| compound | system | theory | remark | log10 of the uptake rate on TiSi2(001) over that on HfO2 (250 °C) | log10 of the uptake rate on TiSi2(001) over that on HfO2 (400 °C) | log10 of the uptake rate on TiSi2(001) over that on HfO2 (550 °C) |
|---|---|---|---|---|---|---|
| bare C54-TiSi2(001) versus amorphous HfO2 with 6.7 OH per nm² | initial uptake of MoO2Cl2 after the inhibitor pyridine (100 Pa; a layer with a one-molecule gap in each cell wherever it stays), precursor at 10 Pa | transition-state theory on optB88-vdW//r2SCAN+rVV10 (no better than guessing on published processes) | r2SCAN+rVV10 missed its lab check on sticking probabilities; first steps on ideal surfaces, not a film's selectivity; one patch of a glass that a learned potential made; the slab has a lower form; this approach missed its lab check on selectivity; uptake on TiSi2(001) is rough | 0.0 | 0.0 | 0.1 |